Computed values

compound, symmetry, system, method, theoretical bandgap energy [eV]
Ti₂PBi(112̄0) surface, P6₃/mmc, 5.4 Å thin film, r²SCAN+SOC, 0.0
NiCu2Al2, -, "(0001) film, about 10 Å thick (on the ordered crystal's own axes), with Mg for the outermost Al", HSE06 hybrid DFT, 0.0